Computed values

According to LDA, FeO (Fm-3m) ((001) biaxial strain, ε = -1%) (remark: doubtful) has a density of states within about 0.2 eV of the Fermi level of 0.992 states/eV per atom and a spin polarisation near the Fermi level of -42.18 %.
At the r²SCAN level, EuAl2Si2 (P-3m1) (+1% [0001] uniaxial strain) (remark: doubtful) shows a density of states within about 0.2 eV of the Fermi level of 0.515 states/eV per atom and a spin polarisation near the Fermi level of 78.09 %.
According to RPBE, CuIn2 (P-3m1) (at 2 GPa) has a density of states within about 0.2 eV of the Fermi level of 0.343 states/eV per atom and a mean Fermi velocity of 10.76 10⁵ m/s.
At the GGA-PBEsol level, HfZr (P-6m2) shows a density of states within about 0.2 eV of the Fermi level of 0.909 states/eV per atom and a mean Fermi velocity of 3.044 10⁵ m/s.
According to GGA-PBEsol, LaVO2S (P4/mmm) (at 4 GPa) has a density of states within about 0.2 eV of the Fermi level of 0.594 states/eV per atom and a spin polarisation near the Fermi level of 15.92 %.
According to MS2, beta′-TaRu (+2.4% [100] uniaxial strain) has a density of states within about 0.2 eV of the Fermi level of 1.022 states/eV per atom and a mean Fermi velocity of 4.645 10⁵ m/s.
According to GGA-PBEsol, GaAlNP (Pmm2) (+0.5% biaxial strain in the (001) plane) (remark: doubtful) has a density of states within about 0.2 eV of the Fermi level of 0.035 states/eV per atom.
Experimentally, NiSi (Pnma) has a Young's modulus of 132 GPa (average for polycrystalline thin film). At the GGA-PBE level, B20 NiSi (P213) shows a density of states within about 0.2 eV of the Fermi level of 0.344 states/eV per atom, a shear modulus (Hill average) of 45.01 GPa, a Young's modulus (Hill average) of 124.6 GPa, an elastic constant C11 of 213.9 GPa, an elastic constant C12 of 163.3 GPa and an elastic constant C44 of 66.12 GPa.